Formula & Space group & Case & Method & Remark & Near-Fermi-level density of states (DOS, window half-width ≈ 0.2 eV) [states/eV per atom] \\
\hline
Ca3Al4Ga2 & P-62m & - & DFT (PBEsol) & doubtful & 0.382 \\
InAg2 & #63 & (001) plane strained biaxially by +1.5% & v2-sregTM & - & 0.272 \\